Computed values

- bare GaAs (110) substrate, surface As atom (bonded to 3 Ga, and to In of the adsorbate; 0.2 Å below the adsorbate-free surface's top heavy atom) beside reacted InMe3 (split into C2H6In (on As) and CH3 (on Ga)), areal coverage of 0.74 per square nanometer: PBEsol ΔSCF on r2SCAN+rVV10 geometries (remark: its lab check passed, but had no case like this; other products may be lower) XPS chemical shift of As 3d5/2 from the substrate component 0.09 eV